Computed values

- 5-atom gold cluster supported on β-Si<sub>3</sub>N<sub>4</sub>(10-10) bearing 4.5 NH<sub>2</sub> and 4.5 NH per square nanometre, unreacted with the surface: rev-vdW-DF2 (remark: the same calculation in r2SCAN+rVV10 missed its lab check) energy of the heaped or upright form less the flat-lying form 0.21 eV